First-principles data

formula, space group, case, theory, work function Φ [eV]
Rh5B4, P63/mmc, (10-19) surface, DFT-r2SCAN, 4.88